Calculated properties

Crystal, Case, Theory, Remark, Change in spin moment of the ferromagnetic slab upon adsorption [μB per molecule]
bare (0001)-oriented cobalt surface, "ordered monolayer of the phosphonic acid C7H9O3P (R-PO(OH)2 → RPO3H* + ½ H2, R = benzyl), 2-molecule cell, 4.76 molecules/nm²", rev-vdW-DF2, not checked against measurements; uncertain by about 0.2 μB, -0.1
bare (111)-oriented nickel surface, "ordered monolayer of the alkyne C8H6 (R-C≡CH → RCC* + ½ H2, R = phenyl), 1-molecule cell, 3.21 molecules/nm²", optB88-vdW on rev-vdW-DF2 geometries, not checked against measurements; uncertain by about 0.2 μB, -1.2